Compound; Space group; System; Functional; Result
NaLaZrO4; Pnma; -; HSE; calculated least direct gap 5.52 eV
Sc2BeGe2; Immm; -; GGA-PBE; "density 4.71 g/cm³; energy above competing phases 122 meV/atom; cohesive energy 4.44 eV/atom; states at Fermi level 0.84 per eV per atom"
layered LiCoO2; R-3m; -; HSE; calculated band gap 4.24 eV
K2Ta2WO9; P3m1; -; r²SCAN; formation energy -2.74 eV/atom
Li8O3; I4/mmm; -; the learned potential PET-MAD, at its own relaxed structure and not DFT's; "volume, as a learned potential alone relaxes it 9.73 Å³ per atom; formation energy, as a learned potential alone relaxes it -1.488 eV per atom; energy above rivals, as a learned potential alone relaxes it 146 meV per atom"
ScCoAl4Si; P4/mmm; -; r²SCAN; resistivity at 300 K of a square wire 8 nm wide in r2SCAN 20.6 μΩ cm
Ba2Zn2I; R-3m; -; r2SCAN+rVV10; "share of sunlight that a flat surface absorbs 54 %; plasmonic quality −ε1/ε2 at 633 nm 0.24; reflectance at 633 nm 45 %"
La4PtZn; Pmn21; -; phonons alone in r2SCAN, at 300 K; mean free path of electrons at 300 K in r2SCAN 1.2 nm
Lu2MoO6; C2/c; -; r²SCAN; magnetic moment 0.00 μB/atom
Li2HgSCl2; Cmc2_1; -; r2SCAN+rVV10; "largest coupling of a longitudinal thickness vibration 5.4 %; largest longitudinal piezoelectric strain coefficient 9.8 pC/N; largest longitudinal piezoelectric stress coefficient 0.45 C/m²; largest transverse coefficient e31,f of a clamped film 0.27 C/m²; largest longitudinal piezoelectric voltage coefficient 136.6 mV m/N; largest harvesting figure e31,f²/ε 1.3 GPa"
NaBiF4; P3; -; rev-vdW-DF2; formation energy -2.67 eV/atom
CaZnNF; R-3m; element: Zn; PET-OMAD, harmonic (on a structure that the potential relaxed and DFT didn't); "lowest optical phonon at Γ (negative if imaginary) by a learned potential 121 cm⁻¹; highest phonon at Γ without the LO shift by a learned potential 482 cm⁻¹; lowest phonon among the waves that double the cell (negative if imaginary) by a learned potential 57 cm⁻¹; most imaginary phonon (negative, or 0 if there is none) by a learned potential 0 cm⁻¹; top of the phonon spectrum by a learned potential 532 cm⁻¹; mean phonon frequency by a learned potential 271 cm⁻¹"
Ba2B3S6Br; R32; -; HSE; calculated band gap 3.99 eV
BaLa2GeF4; R-3m; -; r2SCAN+rVV10; magnetic moment 0.00 μB/atom
BeB2S4; P4_2/m; -; r²SCAN; "density 1.57 g/cm³; energy above competing phases 137 meV/atom; cohesive energy 4.56 eV/atom"
Si2PH; Pnma; -; r²SCAN; "hole mass in the heaviest direction 2.87 mₑ; density-of-states mass of the holes 1.68 mₑ; holes' distance to the next band at their edge 0.07 eV; holes' least distance to the next band, among the states near their edge 0.00 eV; mean electron mass within the layers 0.44 mₑ"
Na2Al4O7; P-31m; -; HSE; calculated band gap 5.75 eV
ZnInGaSe4; I-4; -; r²SCAN; formation energy -0.76 eV/atom
CaMgCd; P4/nmm; -; GGA-PBEsol; magnetic moment 0.00 μB/atom
LiAgTe; P4/nmm; -; r2SCAN+rVV10; share of the positive part of the expansion at 300 K that modes with a negative Grüneisen parameter cancel, by r2SCAN 0.0 %
BeSn2OF4; P-1; -; r2SCAN+rVV10 with independent particles and HSE06's gap, at long wavelengths; "long-wave birefringence by independent particles 0.070; long-wave refractive index by independent particles 1.90"
MnGe3Te4; Pm; -; r2SCAN+rVV10; "density 6.22 g/cm³; energy above competing phases 41 meV/atom; cohesive energy 3.36 eV/atom"
KLaSiSe4; P21; start: r²SCAN; GW (G0W0 from r2SCAN); calculated band gap 3.66 eV
Ga2Al5Ge3Sb6; Imm2; -; r²SCAN; "density 4.58 g/cm³; energy above competing phases 64 meV/atom; cohesive energy 3.29 eV/atom; states at Fermi level 0.25 per eV per atom"